Crystal & Case & Functional & Remark & ¹⁷O a$_{iso}$ [MHz] & ¹⁷O hyperfine principal value (smallest in magnitude) [MHz] & ¹⁷O hyperfine principal value (intermediate in magnitude) [MHz] & ¹⁷O hyperfine coupling A$_{zz}$ (largest-magnitude principal value) [MHz] \\
\hline
amorphous Ga2O3 & O atom (neighbours Ga at 1.87 Å (which has 5 O), Ga at 1.90 Å (5 O), Ga at 2.09 Å (4 O), Ga at 2.11 Å (5 O); 2.28 Å from the defect) at an O vacancy holding one H (charge 0; as H on metal; the missing O was bonded to 3 Ga; nearest metals Ga at 1.6 Å, Ga at 1.8 Å, Ga at 2.3 Å, Ga at 3.3 Å and Ga at 3.7 Å) & LAK on r²SCAN geometries & not checked against measurements; a learned potential made the glass; this form is never the stable one in HSE06 & -119 & -107 & -108 & -142 \\
amorphous 2:1:1 indium-gallium-zinc oxide & O atom (neighbours In at 2.10 Å (which has 6 O), In at 2.22 Å (4 O), In at 2.32 Å (6 O), In at 2.36 Å (6 O); 2.91 Å from the defect) at an O vacancy with one H 2.4 Å away (charge 0; as H on metal; the missing O was bonded to 1 In and 2 Ga; the metals nearest to the vacant site are In at 1.8 Å, In at 2.4 Å, Ga at 2.6 Å, Zn at 3.0 Å and Ga at 3.5 Å) & HSE06 on r²SCAN geometries & not checked against measurements; a learned potential made the glass; this form is never the stable one in HSE06 & -65.0 & -40.0 & -41.0 & -113 \\
amorphous 1:1:4 indium-gallium-zinc oxide & O atom (neighbours Zn at 1.93 Å (which has 3 O), Zn at 2.04 Å (4 O), Zn at 2.06 Å (5 O), In at 2.09 Å (5 O); 2.81 Å from the defect) at an O vacancy with one H 2.3 Å away (charge 0; as H on metal; the missing O was bonded to 1 In and 3 Zn; the metals nearest to the vacant site are Zn at 1.7 Å, Zn at 1.8 Å, Zn at 1.8 Å, In at 2.3 Å and Ga at 3.6 Å) & r2SCAN & not checked against measurements; a learned potential made the glass; it may ionize in a larger cell; this form is never the stable one in HSE06 & -40.8 & -30.0 & -30.1 & -62.2 \\
amorphous InGaZnO4 of low density (4.75 g/cm³) & O atom (neighbours Ga at 1.82 Å (which has 4 O), Zn at 1.94 Å (4 O), In at 2.16 Å (3 O); 3.03 Å from the defect) at an O vacancy (charge +1; the missing O was bonded to 2 In and 1 Zn; nearest metals In at 2.1 Å, Zn at 2.4 Å, Zn at 2.8 Å, Zn at 3.7 Å and Ga at 4.0 Å) & r2SCAN & not checked against measurements; a learned potential made the glass; this form is never the stable one in HSE06 & -89.0 & -76.0 & -76.0 & -114 \\
amorphous In-Ga mixed oxide with a molar In-to-Ga ratio of 1:1 & O atom (neighbours Ga at 1.92 Å (which has 5 O), Ga at 1.99 Å (6 O), Ga at 2.11 Å (5 O), In at 2.30 Å (4 O); 3.49 Å from the defect) at an O vacancy holding one H (charge 0; as H on metal; the missing O was bonded to 1 In and 2 Ga; nearest metals Ga at 2.0 Å, Ga at 2.3 Å, In at 2.4 Å, In at 2.7 Å and In at 3.5 Å) & LAK on r²SCAN geometries & not checked against measurements; a learned potential made the glass; this form is never the stable one in HSE06 & -47.1 & -35.1 & -35.1 & -71.1 \\